crystal, case, theory, remark, "κl,avg (400 K, phonon BTE, r2SCAN) [W/(m K)]", r2SCAN BTE phonon thermal conductivity κph in the direction of poorest heat conduction at 400 K [W/(m K)], anisotropy factor κ_lat(max)/κ_lat(min) at T = 400 K from the BTE with the r2SCAN meta-GGA
hexagonal InGdO3, temperature: 400, Boltzmann equation in r²SCAN, without scattering by spins, 8.88, 8.49, 1.14